Computed values

crystal & symmetry & system & method & phonon frequency at which cumulative κ$_{lat}$ reaches 50% of the total [1/cm] & phonon frequency at which cumulative κ$_{lat}$ reaches 90% of the total [1/cm] \\
\hline
TlHoS2 & R-3m & at 300 K & r2SCAN+rVV10 & 63 & 129 \\
CaMgSn & P$\bar{6}$2m, hexagonal & 600 K & DFT (r2SCAN) & 46 & 96 \\
ScAl(BO$_{3}$)$_{2}$ & R$\bar{3}$, rhombohedral & 300 K & DFT (r2SCAN) & 138 & 314 \\
pyrite-type CdSe$_{2}$ & Pa$\bar{3}$, cubic & 300 K & r2SCAN+rVV10 & 30 & 90 \\
Ba$_{2}$SrCaTe$_{4}$ & P2/m, monoclinic & 600 K & r2SCAN+rVV10 & 42 & 83 \\
pyrochlore Lu$_{2}$Mn$_{2}$O$_{7}$ & - & 300 K & r2SCAN+U & 63 & 255 \\
AgAl5Te8 & P-42m & at 300 K & r2SCAN+rVV10 & 32 & 78 \\
ScSe$_{2}$ & C2/m, monoclinic & 600 K & DFT (r2SCAN) & 53 & 125 \\
PdF2-type CoF$_{2}$ & - & 600 K & r2SCAN+U & 79 & 219 \\
La2FeAlO6 & R-3 & at 300 K & r2SCAN+U & 100 & 426 \\
Zr$_{2}$ON$_{2}$ & I4/mmm, tetragonal & 300 K & DFT (r2SCAN) & 62 & 275 \\
MgBe$_{2}$P$_{2}$ & P$\bar{3}$m1, trigonal & 600 K & DFT (r2SCAN) & 142 & 282 \\
KZnCrF$_{6}$ & P$\bar{3}$1c, trigonal & 300 K & r2SCAN+U & 54 & 183 \\
Na$_{8}$SnSb$_{4}$ & Fd$\bar{3}$m, cubic & 300 K & r2SCAN+rVV10 & 20 & 73 \\
Ba$_{2}$Fe(BO$_{3}$)$_{2}$ & P$\bar{1}$, triclinic & 600 K & r2SCAN+U & 54 & 299 \\
YInTeSe & R3m, rhombohedral & 300 K & r2SCAN+rVV10 & 29 & 107 \\
Nb$_{3}$SBr$_{7}$ & P3m1, trigonal & 600 K & r2SCAN+rVV10 & 35 & 83 \\
LiCrW$_{2}$O$_{8}$ & C2/c, monoclinic & 300 K & r2SCAN+U & 62 & 223 \\
MgFeAlO$_{4}$ & P4$_{1}$22, tetragonal & 600 K & r2SCAN+U & 84 & 156 \\
Mg$_{3}$B$_{7}$O$_{13}$F & R3c, rhombohedral & 600 K & DFT (r2SCAN) & 100 & 233 \\
ScNbPd$_{2}$Sn$_{2}$ & Pmn2$_{1}$, orthorhombic & 300 K & DFT (r2SCAN) & 52 & 101 \\
K$_{4}$IrO$_{4}$ & C2/m, monoclinic & 300 K & DFT (r2SCAN) & 49 & 164 \\
Ti(AsO4)F & C2/c & at 300 K & DFT (r2SCAN) & 70 & 287 \\
SiPN3 & P21 & at 300 K & DFT (r2SCAN) & 119 & 277 \\